First-principles data

## the gas-phase dissociative ionization e⁻ + ZnH(OMe) → ZnH + OCH3⁺ (rearranged) + 2 e⁻
B2GP-PLYP-D3(BJ)//ωB97X-D3(BJ) results
remark: not checked against measurements
thermodynamic threshold energy at 0 K: 10.90 eV

## dissociative ionization of gaseous NbS2 into NbS + S⁺ + 2 e⁻ by electron impact
PBE0-D3(BJ)//ωB97X-D3(BJ) results
remark: not checked against measurements
thermodynamic threshold energy at 0 K: 15.27 eV

## Mo(NtBu)2(NMe2)2 adsorbed on Si(100)-(2×1), with one OH and one H on each dimer, and every OH on the same side of the row, undissociated, 0.42 molecules/nm²
r²SCAN+rVV10 results
remark: at best metastable, as a reacted form is lower in r2SCAN+rVV10
d_min(H···N) for O-H···N hydrogen bonds donated by the surface: 1.73 Å
largest Mo-N bond length change upon adsorption: 0.044 Å
largest C-N bond length change upon adsorption: 0.014 Å

## t-ZrO2:Ga (P42/nmc) with 12.5% Ga on the cation sublattice and 3.12% charge-compensating V_O on the O sublattice, relaxed lattice parameters and positions (zero stress), one Zr28Ga4O62 SQS, no configurational averaging
HSE06 on r²SCAN+rVV10 geometries results
remark: not checked against measurements; the polar phase is strongly distorted; the tetragonal cell is distorted, and is tetragonal only on average
energy of the highest filled state with respect to the polar Pca2_1 phase's, with the anions as the alignment reference: 0.01 eV
CBO with respect to the polar Pca21 phase, aligned at the anions: -0.03 eV

## aqueous Si–O cleavage of Si(OH)F2-OH by the HF/H3O⁺ pair, 3 more waters included explicitly, 1 mol dm⁻³ etchant with its components already associated, proceeds associatively
r²SCAN-D4/SMD//B3LYP-D4 results
remark: this method missed its lab check
Gibbs free energy of the reactant complex relative to the separated reactants at 25 °C: 24.2 kJ/mol
Gibbs energy of activation Δ‡G for TS1 measured from the isolated reactants (formation of the Si-F bond, 25 °C): 42.7 kJ/mol
ΔG of the first intermediate (adduct) vs. separated reactants at 25 °C: 15.1 kJ/mol
Gibbs free energy change from the isolated reactants to the second transition state (hydrogen transfer) at 25 °C: 14.1 kJ/mol
relative free energy at 25 °C of the adduct formed as the second intermediate, with the sum of the isolated reactants set to zero: 8.9 kJ/mol
relative Gibbs energy of TS3 (Si-O scission, 25 °C, separated reactants = 0): 25.9 kJ/mol

## β-Si3N4, oxygen–vacancy defect pair (O_N–V_N), charge -1, Cs symmetry, atom: the defect's O, with 2 Si as neighbours
DFT (r2SCAN) results
largest wavenumber from the one-atom partial Hessian (rest of the lattice frozen): 860 1/cm
second-highest vibrational wavenumber from the single-atom partial Hessian (all other atoms frozen): 511 1/cm
lowest vibrational wavenumber from the single-atom partial Hessian (all other atoms frozen): 360 1/cm

## a 6-layer stack of WS2 in AbA BcB AbA BcB AbA BcB stacking, sites lettered from the bottom, anions in capitals
rev-vdW-DF2 results
remark: not checked against measurements
VBM relative to the vacuum level above: -5.372 eV
E_C − E_vac,top: -4.314 eV

## free-standing HfO2 slab (parent phase: polar orthorhombic Pca21, orientation: (001), cation layers: 12), polar axis ∥ c, H2O adsorbed on both sides (2 per side per 26 Å² cell), the positive side losing 1 H⁺ per cell to the negative side
one-shot HSE06 on r²SCAN+rVV10 orbitals and geometries results
remark: not checked against measurements; sensitive to the arrangement of H; the k-mesh can miss a band edge
electron affinity χ of the positively poled surface, referenced to the bulk conduction band minimum: 0.83 eV
electron affinity from the bulk CBM at the negative polar surface: -0.49 eV